{"compound": "argutite (GeO2)", "system": "vacancy–nitrogen complex (V_O–N_O), charge 0, spin 1/2, about C2v symmetry, nucleus: Ge with 1 N at 1.80 Å and 4 O at 1.82 to 1.93 Å, 3.65 Å from the atom with the most spin, mean of 2 alike", "method": "r2SCAN on HSE06 geometries", "remark": "this charge is never the stable one", "germanium-73 quadrupole coupling constant (QCC) [MHz]": 60.8, "N↑ − N↓ in the atom's Voronoi cell [electrons]": 0.135}